compound	space group	case	theory	remark	ΔE_sub [eV]
Heusler ScPd2Sn	Fm-3m	Ti substituting for Sc, 1 in 8	LDA	doubtful: it includes the strain energy of another functional's geometry	1.1
Al₄O₇Sr	C2/c	Se substituting for Al (Se_Al) (site 1 of 2), site fraction 1/8	GGA-PBEsol	-	8.3
BeZn7Te8	Amm2	Ga substituting for Zn (site 2 of 4), 1 in 14	r²SCAN	-	1.2
AuIn2	Fm-3m	Ni substituting for In, 1 in 16	r²SCAN	doubtful	1.5